DFT results

| Formula | Space group | Functional | Remark | ΔH$_{f}$ [eV per atom] |
|---|---|---|---|---|
| Ni$_{2}$PtFe$_{3}$ | #123 | DFT (LDA) | doubtful: it includes the strain energy of another functional's geometry | -0.01 |
| Pd4Cd2Ag3 | Immm | DFT-r2SCAN | - | -0.20 |
| HgAg$_{2}$SeI$_{2}$ | #36 | DFT-r2SCAN | - | -0.38 |
| NbTa$_{3}$C$_{4}$ | #166 | DFT-HSE06 | - | -0.74 |
| Rh$_{2}$W$_{3}$MoTi$_{6}$ | #107 | SG4 | - | -0.29 |
| Ag$_{3}$Co$_{5}$Ti$_{2}$ | #156 | DFT-PBEsol | - | 0.27 |
| InBi$_{3}$Se$_{6}$ | #36 | DFT-PBEsol | - | -0.35 |
| CaSc2Pt3 | P4/mmm | DFT-r2SCAN | - | -1.23 |
| Ag4Ga4TeSSe6 | P1 | DFT-r2SCAN | - | -0.40 |
| PtNi$_{5}$Fe | #44 | DFT-r2SCAN | doubtful: it includes the strain energy of another functional's geometry | -0.07 |
| In$_{2}$B$_{2}$PAs$_{3}$ | #8 | DFT-PBEsol | - | 0.18 |
| BaIr | P63/mmc | r²SCAN+SOC | doubtful: it includes the strain energy of another functional's geometry | -0.29 |